Task: estimate the RPBE-D3(0) on r²SCAN+rVV10 geometries result for one NH3 molecule on free-standing monolayer h-BN with a 13-atom hole (the three rings about one B) whose 9 rim atoms each carry one H (remark: r2SCAN+rVV10 missed its lab check on the few such cases measured; partly strain, at r2SCAN+rVV10's lattice constant).
Answer: diffusion barrier through the sheet, starting from the physisorption site 0.022 eV

Q: What does r2SCAN give for an O atom (bonded to 1 In, 1 Ga and 2 Zn; 2.79 Å from the defect) at interstitial H (charge -1; as H on metal; nearest metals Zn at 1.6 Å, Zn at 1.8 Å, Ga at 2.5 Å, Zn at 3.1 Å and In at 3.2 Å) in amorphous In-Ga-Zn-O (In:Ga:Zn = 1:3:6) (remark: such values missed their lab check; a learned potential made the glass; usually not the lowest form at this charge)?
A: The nuclear quadrupole coupling constant C_Q of ¹⁷O is 1.56 MHz and the asymmetry parameter η of the electric field gradient tensor is 0.73.

Task: estimate the LDA result for layered hexagonal (held flat) AlN with Zn on 16.7% of the cation sites and Zr on 16.7% of the cation sites (clamped to the wurtzite phase's (0001) plane at +3% biaxial strain, one quasi-random Al32Zn8Zr8N48 cell) (remark: not checked against measurements).
Answer: lattice parameter a 3.296 Å and c-axis length 4.418 Å

Q: What does transition-state theory on HSE06-D3(BJ)//r²SCAN+rVV10 with a ωB97M-V cluster correction give for the reaction N-H* + YCp3 → N-Y(C5H5)2* + CpH (first ligand exchange) on β-Si$_3$N$_4$(0001) functionalized with 6.0 NH$_2$ and 6.0 NH per square nanometer (computational cell spanning 1.50 nm^2) (remark: r2SCAN+rVV10 missed its lab check on barriers)?
A: The log10 of the rate constant (s⁻¹) for reaction from the adsorbed state at 100 °C is -12.2, the log10 of the rate constant (s⁻¹) for reaction from the adsorbed state at 200 °C is -7.0, the log10 of the rate constant (s⁻¹) for reaction from the adsorbed state at 300 °C is -3.6 and the log10 of the rate constant (s⁻¹) for reaction from the adsorbed state at 400 °C is -1.2.

Task: estimate the rev-vdW-DF2 result for HI* → H* + I* on Si-terminated tetragonal WSi$_2$(112) with 14.5 preadsorbed F atoms per nm² (periodic surface cell of 1.24 square nanometres) (remark: the layer has a lower arrangement that the search missed; the surface itself rearranges; counts from the reactant's rearranged layer; the top may be too high, as its layer is in a higher form than the reactant's; may include a further rebuilding of the surface).
Answer: I-H bond length in the transition state (breaking bond) 2.04 Å, rigid-slab imaginary frequency at the first-order saddle point, given as a positive number 743 1/cm, Q$_{ads}$^TS (Bader, net) -0.36 e and zero-point energy correction to the forward activation energy -0.03 eV

Q: What does HSE06 on r²SCAN+rVV10 geometries give for polar orthorhombic (Pca21) HfO2 with Sr on 6.25% of the cation sites and compensating vacancies on 3.12% of the O sites (clamped to the polar phase's (111) plane at +2% biaxial strain, in its own lowest orientation, one quasi-random Hf30Sr2O62 cell) (remark: not checked against measurements; the polar phase is strongly distorted; the best-oriented polar phase is strongly distorted)?
A: The top of the occupied states relative to that of the polar orthorhombic Pca2_1 film, anion-aligned is 0.00 eV and the E$_{CBM}$ − E$_{CBM}$(polar Pca21 film), aligned at the anions is 0.00 eV.

Task: estimate the RPBE result for a single Fe adatom at a B step (with a triangular microfacet) of Hf(0001) (remark: the same calculation in r2SCAN+rVV10 missed its lab check on metal adatoms; the adatom is metastable, as it's lower once it enters or rearranges the surface; functionals disagree on its spin).
Answer: atomic adsorption energy at the ascending step edge, relative to the free atom (negative if bound) -4.228 eV

Q: What does LAK on r²SCAN geometries give for a Ga atom (bonded to 5 O; 3.50 Å from the defect) at interstitial H (charge +1; as a hydroxyl; nearest metals In at 2.3 Å, In at 2.6 Å, In at 2.7 Å, In at 2.7 Å and Ga at 3.0 Å) in amorphous In-Ga oxide (In:Ga = 2:1) (remark: such values missed their lab check; a learned potential made the glass)?
A: The NQCC C_Q for Ga-71 is 9.1 MHz.

Q: What does r²SCAN+rVV10//rev-vdW-DF2 give for the transfer of one hydrogen atom from HCOOH* to the surface, leaving COOH*, on Ir(211) initially covered with 1.6 EtCp groups/nm² (periodic surface cell of 1.82 square nanometres) (remark: the same calculation in rev-vdW-DF2 missed its lab check on clean surfaces' barriers)?
A: The activation energy (E$_a$) relative to the adsorbed reactant state is 0.33 eV and the reverse barrier referenced to the products adsorbed separately is 1.52 eV.

Task: estimate the HISS result for a C dangling bond (backed by three Si) with added OH near the interface of Al2O3 on 4H-SiC(0001) (1.0 Å deep in 4H-SiC, interface 2, C-face (000-1) 4H-SiC/Al$_2$O$_3$) (remark: one site in one model; the site was built around H, so may be tight; a lower structure may be missing; includes a wider rearrangement of the stack; involves a charge that breaks a bond of the interface's own; its depth differs with its charge; not checked against measurements).
Answer: energy released on binding a free OH radical (positive if bound), charge -1 throughout 2.96 eV and binding energy (positive if bound) relative to a free OH radical (Fermi level at mid-gap of 4H-SiC) 4.43 eV

Q: What does PBEsol ΔSCF on r²SCAN geometries give for Cd on Ga's site next to Te on P's site in zinc-blende GaP (F-43m) (charge 0, atom: Cd with 3 P at 2.46 Å and 1 Te at 2.78 Å, part of the defect) (remark: such values missed their lab check, which had only other elements; one k-point can split like atoms by about 0.3 eV)?
A: The Cd 3d BE shift referenced to the cadmium-on-gallium defect with charge -1 is 0.51 eV.

Task: estimate the PBEsol (partly with r²SCAN force constants) + T-matrix result for Cr$_{\mathrm{Ga}}$ in beta-gallium oxide (Ga octahedral site, q=+1, 2 unpaired spins) (remark: not checked against measurements; the defect's scattering is probably a little low; a charged defect's resonance can depend on the cell's size; leaves out scattering by the defect's spin or reorientation; the change in the bonds probably reaches beyond the atoms calculated; sensitive to a small gap between the defect's levels).
Answer: first (lowest) phonon-scattering resonance frequency, from phase shifts, whether sharp or broad 3.3 THz

Task: estimate the r2SCAN result for In$_{\mathrm{Mg}}$ in cubic magnesium zinc selenide MgZn$_3$Se$_4$ (P-43m, cubic) (alloy with an ordered atomic arrangement).
Answer: Q$_{Bader}$(In), q = +1 1.17 e

Task: estimate the r2SCAN result for an O atom (bonded to 1 In, 1 Ga and 2 Zn; 2.53 Å from the defect) at interstitial H (charge -1; as H on metal; nearest metals In at 1.8 Å, Zn at 1.9 Å, Ga at 2.7 Å, Zn at 2.8 Å and In at 3.6 Å) in amorphous In-Ga-Zn-O (In:Ga:Zn = 2:1:2) (remark: such values missed their lab check; a learned potential made the glass; usually not the lowest form at this charge; includes a lasting rearrangement of the glass).
Answer: nuclear quadrupole coupling constant C_Q of ¹⁷O 2.26 MHz and asymmetry parameter η of the electric field gradient tensor 0.89

Q: What does harmonic transition-state theory on RPBE//rev-vdW-DF2 give for SiH$_3$CH$_3$* dissociation into CH$_3$* and SiH$_3$* on W(110) (remark: it probably has a faster way to split)?
A: The log10 k$_f$(200 °C) in s⁻¹ is -0.1, the log10 k$_f$(300 °C) in s⁻¹ is 2.2, the log10 k$_f$(400 °C) in s⁻¹ is 3.7, the log10 of the reverse reaction rate per site in s⁻¹ at unit coverages and 300 °C is 4.8 and the log10 of the reactive uptake coefficient per gas-surface collision at T = 300 °C is 0.0.

Q: What does optB86b-vdW give for a parallel bilayer of MoSi2N4 in AbBcBbA BcCaCcB stacking (at -2% biaxial strain, sites lettered from the bottom, anions in capitals) (remark: not checked against measurements)?
A: The vdW gap d$_{vdW}$ (atomic plane to atomic plane) is 2.991 Å, the Δφ (electrostatic potential in vacuum, above minus below) is 107.8 mV, the interlayer shear mode of rigid layers is 16.5 1/cm, the wavenumber of the rigid-layer breathing mode is 32.6 1/cm and the mean on-site electrostatic potential of the top layer with respect to that of the bottom layer is 105.4 mV.